Simulation summary

* polar orthorhombic (Pca21) HfO2 with Gd on 12.5% of the cation sites and compensating vacancies on 3.12% of the O sites, (001) film at 0% biaxial strain, one quasi-random Hf28Gd4O62 cell, lowest unconstrained path found for polarization reversal in 32 formula units: HSE06 on r2SCAN+rVV10 geometries (remark: the saddle is unconfirmed; 4f levels left out) calculated Eg (at the transition state) 5.57 eV
* ZnO, lithium-lithium pair (Li_{Zn}–Li_{i}), charge 0, Cs symmetry, local vibrational mode: the 3rd highest of 8, mostly of atoms other than the defect's Li and Li: HSE06 at r2SCAN's lattice (remark: its lab check passed, but had no case like this; the structure may be metastable in r2SCAN; may lie within the host's longitudinal optical band) vibrational frequency in the harmonic approximation 602 cm^-1